DFT results

Q: What does hybrid DFT (HSE06) give for In2ZnSiP4 (#121)?
A: The energy of formation is -0.3 eV/atom.

Q: What does DFT (LDA) give for Ga2Sr3O6 (#139)?
A: The energy of formation is -2.8 eV/atom.

Q: What does TPSS give for CdNaRbSe2 (#119)?
A: The energy of formation is -1.0 eV/atom.

Task: estimate the LAK result for NbScS4 (#13) (remark: doubtful: it includes the strain energy of another functional's geometry).
Answer: energy of formation -1.4 eV/atom

Task: estimate the MACE-MPA-0 (machine-learned potential) result for AuSr2O2Cl (#166).
Answer: energy of formation -2.2 eV/atom

Task: estimate the PET-OMat-S (machine-learned potential) result for Au3SbSe4 (I-42m).
Answer: energy of formation 0.0 eV/atom

Task: estimate the DFT (LDA) result for GaScCO (#166).
Answer: energy of formation -1.6 eV/atom

Task: estimate the r²SCAN+D3(BJ) result for TiZr3P2Se4 (#6).
Answer: energy of formation -1.5 eV/atom

Q: What does MACE-MPA-0 (machine-learned potential) give for Sc2RbCsO4 (#187)?
A: The energy of formation is -2.7 eV/atom.

Task: estimate the BLYP result for ReNiB2 (Amm2) (remark: doubtful: it includes the strain energy of another functional's geometry).
Answer: energy of formation 0.0 eV/atom

Q: What does DFT (r2SCAN) give for RuSc2P (#38)?
A: The energy of formation is -1.0 eV/atom.

Q: What does hybrid DFT (HSE06) give for MoSi2-type Pd2Hf?
A: The energy of formation is -1.0 eV/atom.